Computed values

Crystal; Case; Functional; Remark; ΔEf at the gate-electrode Fermi level, F2 and O2 molecules as references [eV]
F substituting for O in a TiN(001)/monoclinic HfO2(010)/TiN(001) stack; 4.4 Å from the electrode's outer plane at interface 1, in the monoclinic HfO2, at a site bonded to 3 Hf, 9.4×10¹³ per cm²; DFT (r2SCAN); "one site in one model; includes another atom's leaving its site; includes a wider rearrangement of the stack; not checked against measurements"; -1.91